{"formula": "indium aluminum phosphide In2AlP3", "sg": "P3m1", "xc": "GW (G₀W₀@PBEsol)", "calculated smallest direct gap [eV]": 1.899}
{"formula": "cubic K3Sb", "sg": "Fm-3m", "case": "at p = 3 GPa", "xc": "DFT (LDA)", "calculated smallest direct gap [eV]": 1.607, "lab value": "K3Sb (cubic, Fm-3m): band gap = 1.4 eV (p-type photocathode)"}